Calculated properties

SiO2 (amorphous), reaction Si-O + H2S → Si-SH + H-O of one molecule with one Si-O bond, lowest found in a search over such bonds by r2SCAN on r2SCAN+rVV10 geometries (remark: the same calculation in r2SCAN+rVV10 missed its lab check on reaction energies; a learned potential made the glass) => reaction energy (from the free gas and the empty glass, negative if favourable) 0.25 eV
Ru–CH3 bond cleavage in adsorbed Ru(CH3), giving Ru* + CH3*, on Ru(0001) by RPBE//rev-vdW-DF2 (remark: this method puts whole depositions too far uphill) => reaction energy (each species adsorbed separately) 0.27 eV
scission of surface-bound MoO2(CH3)F into surface-bound MoO2F and CH3 on Mo(110) by optB88-vdW//rev-vdW-DF2 (remark: this method puts whole depositions too far uphill) => reaction energy (each species adsorbed separately) -0.55 eV